Task: estimate the r2SCAN+U result for FeSbO₄ in Pnc2, orthorhombic.
Answer: magnetic moment 0.00 μB per atom

Q: What does r2SCAN+rVV10 give for WAsO₄ in Pmm2, orthorhombic?
A: The magnetic moment is 0.06 μB per atom.

Q: What does r²SCAN give for Fe₂Tb₂Si₂C in C2/m, monoclinic (remark: 4f moments left out)?
A: The magnetic moment is 0.00 μB per atom.

Q: What does r2SCAN+rVV10 give for V₄MnTe₄ in Cm, monoclinic?
A: The magnetic moment is 0.11 μB per atom.

Q: What does r²SCAN give for ZnSr₂GeS₅ in Pca2₁, orthorhombic?
A: The magnetic moment is 0.00 μB per atom.

Q: What does r2SCAN+rVV10 give for WPbS₄ in I4₁/a, tetragonal?
A: The magnetic moment is 0.00 μB per atom.

Q: What does r²SCAN give for InYBa₃Sb₄ in P6₃/mmc, hexagonal?
A: The magnetic moment is 0.00 μB per atom.

Task: estimate the r2SCAN+rVV10 result for Ga₂HgS₂ in P6₃/mmc, hexagonal.
Answer: magnetic moment 0.00 μB per atom

Task: estimate the r²SCAN result for AlBiSr₂O₅ in Pc, monoclinic.
Answer: magnetic moment 0.00 μB per atom

Task: estimate the r2SCAN+rVV10 result for RhFeLa₂Te₆ in P1̄, triclinic.
Answer: magnetic moment 0.00 μB per atom

Q: What does r2SCAN+rVV10 give for InZn₃AsTe₃ in Pmm2, orthorhombic?
A: The magnetic moment is 0.00 μB per atom.

Q: What does r2SCAN+U give for VNi₃O₅ in Pbcm, orthorhombic?
A: The magnetic moment is 0.00 μB per atom.

Task: estimate the r²SCAN result for AlB2-type GdB₂.
Answer: magnetic moment 2.47 μB per atom

Task: estimate the r²SCAN result for Al₄CrTi₁₁ in Amm2, orthorhombic.
Answer: magnetic moment 0.00 μB per atom

Task: estimate the r²SCAN result for PdCrGe in P6̄2m, hexagonal.
Answer: magnetic moment 0.00 μB per atom

Task: estimate the r2SCAN+U result for NbFeCuO₆ in P1̄, triclinic.
Answer: magnetic moment 0.00 μB per atom